First-principles data

Crystal	Space group	System	Method	Result
tetragonal ordered Ga0.5Al0.5N	P4/mmm	-	r²SCAN	calculated smallest direct gap 2.881 eV
tetragonal ordered Hf0.5Ti0.5Ge	P4/mmm	-	RPBE	DOS near EF (about ±0.2 eV) 0.278 states/eV per atom; average electron speed at the Fermi level 3.663 10⁵ m/s
MoP	P-6m2	-0.5% uniaxial strain along [11-20]	PET-OMAD-S (machine-learned potential)	lowest Γ-point phonon frequency excluding acoustic modes (imaginary reported as negative) 398.7 1/cm
trigonal ordered AlP0.5As0.5	P3m1	biaxial ε∥ = +2.4%, (11-20) plane	GGA-PBEsol	perpendicular strain ε⊥ along the (11-20) normal -1.449 %